a mean-field microkinetic model on RPBE//rev-vdW-DF2 (worse than guessing on published processes) run on thermal ALD of TiSi2 on Si-terminated C49-TiSi2(021) (axes a < c < b) from Ti(CH3)2Cp2, then SiH3CH3, doses: 10 Pa for 2 s then 100 Pa for 10 s, with 5 s purges (remark: this model missed its lab check; the model has no sink for the precursor's carbon, so any that stays limits growth; no growth of TiSi2, with solid SiC favoured; that may be false, as this functional puts deposition too far uphill; not yet steady) finished: net growth per cycle (GPC) of Si at 400 °C = 0.022 atoms/nm², net growth per cycle (GPC) of Ti at 400 °C = 0.00 atoms/nm²
a mean-field microkinetic model on r2SCAN+rVV10//rev-vdW-DF2 (worse than guessing on published processes) run on thermal ALD of ZrSi2 on Si-terminated ZrSi2(021) (axes c < a < b) from Zr(N(CH3)2)4, then SiH2Cl2, doses: 10 Pa for 2 s then 100 Pa for 10 s, with 5 s purges (remark: this model missed its lab check; growth from the precursor alone may be false; the model has no sink for the precursor's carbon, so any that stays limits growth; some by-products' volatility is assumed; saturation is unsure, as dense layers rebuild the surface; unlimited, CVD-like growth from an endless supply of gas, off the film's composition, with solid C favoured; the cycles swing, perhaps falsely, and their mean is taken) finished: net growth per cycle (GPC) of Si at 300 °C = 2.2 atoms/nm², net growth per cycle (GPC) of Zr at 300 °C = 1.7 atoms/nm²